Computed values

1. ordered Cs0.75Rb1.25Te (Pm): HSE06 (remark: without LO-TO splitting) ω_max(Γ) 92 cm⁻¹
2. SrMoF6 (I4/m), uniaxial strain ∥ [110]: +2%, transverse dimensions constant: GGA-PBEsol (remark: without LO-TO splitting) ω_max(Γ) 622 cm⁻¹